{"compound": "Fr2AsOF5", "space_group": "I4mm", "method": "GGA-PBEsol", "bulk modulus [GPa]": 17}
{"compound": "MgHgZnSSe2", "space_group": "Cc", "method": "GGA-PBEsol", "formation energy [eV/atom]": -0.72}
{"compound": "Ru-Ni compound Ru5Ni", "space_group": "P-6m2", "method": "HSE06", "bulk modulus [GPa]": 329}
{"compound": "Sc-Zn compound ScZn2", "space_group": "Cmmm", "method": "HSE06", "computed band gap [eV]": 0.00}
{"compound": "magnesium beryllium cadmium telluride (Mg3Be2CdTe6)", "space_group": "Cm", "method": "TPSS", "hole mass (harmonic mean over directions) [m_e]": 0.435}
{"compound": "CdZn2Se3", "space_group": "P3m1", "method": "r²SCAN", "volume [Å³/atom]": 24.7}
{"compound": "BaScMg2In2", "space_group": "P-3m1", "method": "GGA-PBEsol", "volume [Å³/atom]": 28.0}
{"compound": "cobalt silver tin telluride (CoAg2SnTe4)", "space_group": "I-42m", "method": "SevenNet-l3i5 (machine-learned potential)", "remark": "not the ground state", "bulk modulus [GPa]": 40}
{"compound": "cubic strontium difluoride", "system": "+1.5% shear strain between [001] and [110]", "method": "DD-RSH-CAM", "computed smallest direct gap [eV]": 12.97}
{"compound": "ordered AgTe0.25S1.75", "space_group": "P1", "method": "OFR2", "remark": "doubtful: it includes the strain energy of another functional's geometry", "energy of mixing from AgS2 and AgTe2 in the Cc structure [meV/atom]": -22.88}
{"compound": "L12-ordered Ni3Co", "method": "MACE-MPA-0 (machine-learned potential)", "formation energy [eV/atom]": 0.01}
{"compound": "Ag3Co3Se5S", "space_group": "Cm", "method": "r²SCAN", "density [g/cm³]": 6.560, "mean distance to the nearest neighbour [Å]": 2.358, "lattice constant a [Å]": 6.060, "lattice constant b [Å]": 10.49, "lattice constant c [Å]": 7.655, "β of the conventional cell [°]": 105.4}
{"compound": "AgCu2SbSe4", "space_group": "I-42m", "method": "HSE06", "remark": "doubtful", "computed smallest direct gap [eV]": 0.267}
{"compound": "Na2Li2Ca4SbAsP2", "space_group": "Pm", "method": "LAK", "remark": "doubtful: it includes the strain energy of another functional's geometry", "formation energy [eV/atom]": -0.96}
{"compound": "Nb3CN2", "space_group": "Amm2", "method": "r²SCAN", "density [g/cm³]": 7.525, "mean distance to the nearest neighbour [Å]": 2.094, "lattice constant a [Å]": 2.925, "lattice constant b [Å]": 9.212, "lattice constant c [Å]": 5.221, "mean distance from the Nb site to its first shell of neighbours [Å]": 2.162}
{"compound": "W-Rh-Al compound W4RhAl5", "space_group": "P4/m", "system": "on the lattice of Ru4RhAl5", "method": "r²SCAN", "mean distance to the nearest neighbour [Å]": 2.504, "mean distance from the W site to its 8 nearest neighbours [Å]": 2.614}
{"compound": "NaLi2AuI4", "space_group": "I-42m", "method": "WC", "electron effective mass [m_e]": 0.34}
{"compound": "Ni-Co-Ga compound NiCoGa2", "space_group": "P4/mmm", "method": "PBEsol+DMFT", "largest lasting moment of a d shell in the paramagnet [μB]": 0.173, "largest instantaneous moment of a d shell [μB]": 1.379, "mass enhancement of the quasiparticles": 1.357}
{"compound": "RbCaCl3", "space_group": "Pm-3m", "method": "PET-MAD-S 1.6 (machine-learned potential)", "volume [Å³/atom]": 31.0}
{"compound": "Mn-Fe-Ni compound Mn2Fe2Ni", "space_group": "I4mm", "system": "+0.5% uniaxial strain along [001]", "method": "r²SCAN", "mean transverse strain [%]": -0.407}
{"compound": "Mg3Cd3Se5Te", "space_group": "P3m1", "method": "PBEsol+SOC", "remark": "doubtful: it includes the strain energy of another functional's geometry", "formation energy [eV/atom]": -0.84}
{"compound": "indium gallium phosphide (InGa5P6)", "space_group": "P3m1", "method": "PET-OMat-S+D3(BJ) (machine-learned potential)", "bulk modulus [GPa]": 77}
{"compound": "hafnium chromium nitride (Hf2CrN3)", "space_group": "Immm", "system": "-0.75% biaxial strain in the (001) plane", "method": "r2SCAN+rVV10", "magnetic moment [μB/atom]": 0.43}
{"compound": "vanadium molybdenum nitride (VMoN)", "space_group": "P31m", "method": "revTPSS", "remark": "doubtful: it includes the strain energy of another functional's geometry", "formation energy [eV/atom]": -0.65}
{"compound": "CaMg2NAs", "space_group": "P4/mmm", "method": "N12-SX", "computed band gap [eV]": 0.66}
{"compound": "zirconium molybdenum nitride (ZrMoN)", "space_group": "P4/nmm", "system": "at 16 GPa", "method": "MACE-MPA-0 (machine-learned potential)", "volume [Å³/atom]": 13.0}
{"compound": "strontium tin sulfide (SrSnS3)", "space_group": "Pnma", "method": "PET-OMAD-S (machine-learned potential)", "volume [Å³/atom]": 23.3}
{"compound": "barium tin sulfide (Ba3SnS4)", "space_group": "Pmm2", "system": "at 8 GPa", "method": "r²SCAN", "volume [Å³/atom]": 26.2}
{"compound": "ordered Ga0.4Al0.6N", "space_group": "R3m", "method": "r²SCAN", "static dielectric constant": 8.7}
{"compound": "TaNbSi2C4", "space_group": "P3m1", "method": "LDA", "density of states within about 0.2 eV of the Fermi level [states/eV per atom]": 0.371}
{"compound": "ordered MgAs0.5P3.5", "space_group": "P1", "method": "HSE06", "computed band gap [eV]": 0.99}
{"compound": "V-Ni compound VNi", "space_group": "P4/mmm", "method": "r²SCAN", "volume [Å³/atom]": 11.6}